formula & method & remark & standard deviation over sites of the effective correlation energy U [eV] \\
\hline
one N atom replacing one O atom in amorphous In-Ga-Zn oxide (In:Ga:Zn atomic ratio 3:2:1) & HSE06 (relaxed in HSE06) & a learned potential made the glass; not checked against measurements, and a related check on crystals missed & 0.30 \\